DFT results

pair of bare Co(0001) and, as its reference, amorphous SiO₂ with 4.1 OH/nm², initial uptake of (benzene)(1,3-cyclohexadiene)ruthenium with no inhibitor, precursor at 10 Pa by transition-state theory on r2SCAN+rVV10 (no better than guessing on published processes) (remark: this method missed its lab check on sticking probabilities; first steps on ideal surfaces, not a film's selectivity; one patch of a glass that a learned potential made; the limits are for a further step that takes 1 s or no time; the slab has a lower form; this approach missed its lab check on selectivity; uptake on Co(0001) may be too high; uptake on SiO2 may be too low) => lower limit of the common logarithm of the Co(0001)-to-SiO₂ uptake-rate ratio at 150 °C 1.6, lower limit of the common logarithm of the Co(0001)-to-SiO₂ uptake-rate ratio at 250 °C 2.3, lower limit of the common logarithm of the Co(0001)-to-SiO₂ uptake-rate ratio at 350 °C 2.8, upper limit of the log10 uptake-rate ratio Co(0001)/SiO₂ at 150 °C 4.2, upper limit of the log10 uptake-rate ratio Co(0001)/SiO₂ at 250 °C 7.1, upper limit of the log10 uptake-rate ratio Co(0001)/SiO₂ at 350 °C 9.0